Computed values

At the r2SCAN meta-GGA level, interstitial Cl in amorphous InGaZnO$_4$ (cooling rate of 270 × 10¹² K/s) (electron chemical potential at the CBM, ½Cl$_2$ as the reservoir) (remark: a learned potential made the glass; not checked against measurements) shows a standard deviation of the formation energy over sites, charge state -1 of 0.46 eV.